{"formula": "amorphous oxide with a metal composition of In:Ga:Zn = 4:1:1", "case": "O atom (bonded to 1 In, 1 Ga and 1 Zn; 3.35 Å from the defect) at an O vacancy holding one H (charge +1; as H on metal; the missing O was bonded to 3 In and 1 Zn; nearest metals In at 2.2 Å, In at 2.3 Å, Zn at 2.5 Å, In at 2.6 Å and Ga at 3.3 Å)", "xc": "HSE06 on r2SCAN geometries", "remark": "such values missed their lab check; a learned potential made the glass", "C_Q(¹⁷O) [MHz]": 4.64}
{"formula": "amorphous oxide of In and Ga in the atomic ratio 1:5", "case": "O atom (bonded to 1 In and 2 Ga; 3.06 Å from the defect) at interstitial H (charge +1; as a hydroxyl; nearest metals Ga at 2.3 Å, Ga at 2.5 Å, Ga at 2.6 Å, Ga at 2.7 Å and Ga at 2.9 Å)", "xc": "DFT-r2SCAN", "remark": "such values missed their lab check; a learned potential made the glass", "C_Q(¹⁷O) [MHz]": 5.87, "electric field gradient asymmetry parameter": 0.36}
{"formula": "amorphous In-Ga-Zn oxide (In:Ga:Zn = 2:1:1)", "case": "O atom (bonded to 2 In, 1 Ga and 1 Zn at 1.89 to 2.43 Å), defect-free, quenched sample 8", "xc": "LAK on r2SCAN geometries", "remark": "such values missed their lab check; a learned potential made the glass", "C_Q(¹⁷O) [MHz]": -2.78}
{"formula": "amorphous oxide of In and Ga in the atomic ratio 2:1", "case": "O atom (bonded to 2 In and 1 Ga; 3.58 Å from the defect) at an O vacancy (charge 0; the missing O was bonded to 1 In and 2 Ga; nearest metals In at 1.8 Å, Ga at 1.8 Å, Ga at 2.7 Å, Ga at 3.0 Å and In at 3.6 Å)", "xc": "DFT-r2SCAN", "remark": "such values missed their lab check; a learned potential made the glass; the structure isn't a minimum in HSE06; it may ionize in a larger cell; the sign means little, as η is near 1", "C_Q(¹⁷O) [MHz]": 4.97, "electric field gradient asymmetry parameter": 0.90}
{"formula": "amorphous oxide with a metal composition of In:Ga:Zn = 5:1:6", "case": "O atom (bonded to 3 In; to 4 In without the defect; 2.95 Å from the defect) at interstitial H (charge -1; as H on metal; nearest metals In at 1.8 Å, In at 1.9 Å, In at 2.8 Å, Ga at 3.1 Å and In at 3.5 Å)", "xc": "LAK on r2SCAN geometries", "remark": "such values missed their lab check; a learned potential made the glass; usually not the lowest form at this charge; includes a lasting rearrangement of the glass", "C_Q(¹⁷O) [MHz]": 3.73}
{"formula": "amorphous In-Zn oxide (In:Zn = 2:1)", "case": "O atom (bonded to 3 In and 1 Zn at 2.08 to 2.24 Å), defect-free, quenched sample 4", "xc": "r2SCAN with semicore states", "remark": "such values missed their lab check; a learned potential made the glass", "C_Q(¹⁷O) [MHz]": -3.26}
{"formula": "amorphous oxide with a metal composition of In:Ga:Zn = 1:4:1", "case": "O atom (bonded to 1 Ga and 2 Zn; 3.91 Å from the defect) at an O vacancy (charge 0; the missing O was bonded to 2 Ga and 1 Zn; nearest metals Ga at 1.5 Å, Ga at 1.6 Å, Zn at 2.2 Å, Zn at 3.6 Å and Zn at 3.6 Å)", "xc": "LAK on r2SCAN geometries", "remark": "such values missed their lab check; a learned potential made the glass", "C_Q(¹⁷O) [MHz]": 2.95}
{"formula": "amorphous oxide of Ga and Zn in the atomic ratio 5:1", "case": "O atom (bonded to 3 Ga; 2.85 Å from the defect) at an O vacancy holding two H (charge +2; as one H on metal and a hydroxyl; the missing O was bonded to 3 Ga; nearest metals Ga at 1.8 Å, Ga at 1.8 Å, Ga at 2.5 Å, Ga at 3.3 Å and Ga at 3.4 Å)", "xc": "LAK on r2SCAN geometries", "remark": "such values missed their lab check; a learned potential made the glass", "C_Q(¹⁷O) [MHz]": 4.19}
{"formula": "amorphous Ga₂O₃", "case": "O atom (bonded to 3 Ga; 2.79 Å from the defect) at an O vacancy holding one H (charge +1; as H on metal; the missing O was bonded to 3 Ga; nearest metals Ga at 1.7 Å, Ga at 1.9 Å, Ga at 2.3 Å, Ga at 3.0 Å and Ga at 3.7 Å)", "xc": "DFT-r2SCAN", "remark": "such values missed their lab check; a learned potential made the glass", "C_Q(¹⁷O) [MHz]": 4.86, "electric field gradient asymmetry parameter": 0.56}
{"formula": "amorphous oxide of Ga and Zn in the atomic ratio 2:1", "case": "O atom (bonded to 2 Ga and 1 Zn; 1.87 Å from the defect) at interstitial H (charge -1; as a hydroxyl; nearest metals Ga at 2.4 Å, Zn at 2.5 Å, Zn at 2.6 Å, Zn at 2.6 Å and Ga at 2.7 Å)", "xc": "HSE06 on r2SCAN geometries", "remark": "such values missed their lab check; a learned potential made the glass; metals trap two of the electrons; includes a lasting rearrangement of the glass", "C_Q(¹⁷O) [MHz]": 5.31}
{"formula": "amorphous In-Ga oxide (In:Ga = 3:1)", "case": "O atom (bonded to 3 In and 1 Ga at 1.91 to 2.49 Å), defect-free, quenched sample 6", "xc": "LAK on r2SCAN geometries", "remark": "such values missed their lab check; a learned potential made the glass", "C_Q(¹⁷O) [MHz]": -0.97}
{"formula": "amorphous oxide with a metal composition of In:Ga:Zn = 2:1:3", "case": "O atom (bonded to 1 In and 2 Ga; 3.34 Å from the defect) at interstitial H (charge -1; as a hydroxyl; nearest metals Zn at 2.3 Å, Zn at 2.4 Å, Ga at 2.7 Å, Zn at 2.9 Å and Ga at 3.0 Å)", "xc": "DFT-r2SCAN", "remark": "such values missed their lab check; a learned potential made the glass; it may ionize in a larger cell; metals trap two of the electrons, and in HSE06 such forms are almost never as stable as charge +1", "C_Q(¹⁷O) [MHz]": 5.32, "electric field gradient asymmetry parameter": 0.06}
{"formula": "amorphous In-Ga-Zn oxide (In:Ga:Zn = 3:2:1)", "case": "O atom (bonded to 1 In and 2 Ga; 3.44 Å from the defect) at interstitial H (charge +1; as a hydroxyl; nearest metals In at 2.5 Å, Zn at 2.5 Å, Zn at 2.8 Å, In at 2.9 Å and In at 3.0 Å)", "xc": "LAK on r2SCAN geometries", "remark": "such values missed their lab check; a learned potential made the glass", "C_Q(¹⁷O) [MHz]": 5.06}
{"formula": "amorphous oxide with a metal composition of In:Ga:Zn = 1:3:6", "case": "O atom (bonded to 1 Ga and 3 Zn at 1.83 to 2.06 Å), defect-free quenched configuration #7", "xc": "LAK on r2SCAN geometries", "remark": "such values missed their lab check; a learned potential made the glass", "C_Q(¹⁷O) [MHz]": 2.70}
{"formula": "amorphous oxide with a metal composition of In:Ga:Zn = 10:1:1", "case": "O atom (bonded to 3 In at 2.08 to 2.22 Å), defect-free quenched configuration #6", "xc": "r2SCAN with semicore states", "remark": "such values missed their lab check; a learned potential made the glass", "C_Q(¹⁷O) [MHz]": 4.20}
{"formula": "amorphous InGaZnO₄ with a low mass density of 5.53 g cm⁻³", "case": "O atom (bonded to 1 In and 2 Ga; 2.84 Å from the defect) at an O vacancy with one H 2.6 Å away (charge -1; as H on metal; the missing O was bonded to 2 In and 1 Zn; the metals nearest to the vacant site are In at 1.5 Å, In at 1.9 Å, Zn at 3.3 Å, Zn at 3.4 Å and Zn at 3.5 Å)", "xc": "DFT-r2SCAN", "remark": "such values missed their lab check; a learned potential made the glass; the structure isn't a minimum in HSE06; metals trap two of the electrons, and in HSE06 such forms are almost never as stable as charge +1", "C_Q(¹⁷O) [MHz]": 5.44, "electric field gradient asymmetry parameter": 0.27}